[PBE+D4] InGa7Se8 (P1), neutral Ga vacancy (site 4 of 7), 32-atom cell, from the pure elements (remark: doubtful: it includes the strain energy of another functional's geometry): formation energy = 2.33 eV
[DFT-PBEsol] GeSnO4 (C2): volume = 18.6 Å³ per atom
[PET-MAD-S 1.6 (machine-learned potential)] IrPtGeSi (Pmn21, orthorhombic): volume = 15.3 Å³ per atom
[DFT-PBE] GaAlAs2 (P1, triclinic), neutral vacant Al site (Va_Al) (site 2 of 3), supercell of 24 atoms: mean outward shift of the defect site's first shell of neighbours = -0.112 Å, largest shift of a host atom = 0.189 Å
[DFT (LDA)] lead bromide iodide, atomically thin sheet (remark: doubtful: the cell and its end members may not have kept one structure): energy of mixing from PbI2 and PbBr2 as such sheets = 2.725 meV/atom
[vdW-DF2] (110)-oriented divanadium nitride surface (I41/amd, tetragonal), slab thickness = 4.2 Å: surface energy = 2.49 J/m²
[DFT-PBE] WGeSi, (010) film, about 8 Å thick ({001} on the underlying tetragonal axes), with Pt for the outermost Ge: calculated band gap = 0.00 eV
[DFT-PBE] zincblende SiGe: calculated band gap = 0.61 eV [lab value: Si0.5Ge0.5 (alloy, amorphous): optical gap = 1.43 eV (film, hydrogenated a-Si,Ge:H, about 50 at.% Ge, magnetron sputtered, Tauc plot)]
[DFT-PBE] (11-20)-oriented Co2NiSi6 surface (P-3m1, trigonal), slab thickness = 7.5 Å: density of states within about 0.2 eV of the Fermi level = 0.537 states/eV per atom
[rev-vdW-DF2] HfTi3Si4 (Pm, monoclinic), substitutional Ge on the Si site (Ge_Si) (site 4 of 4), 25% Ge-doped: density of states within about 0.4 eV of the Fermi level = 0.401 states/eV per atom
[DFT-PBE] Mo6RhNi (Pm-3, cubic): volume = 15.0 Å³ per atom
[RPBE] (100)-oriented ZrTiSi2 surface (Pmn21, orthorhombic), slab thickness = 5.6 Å (remark: doubtful: it includes the strain energy of another functional's geometry): surface energy = 1.64 J/m²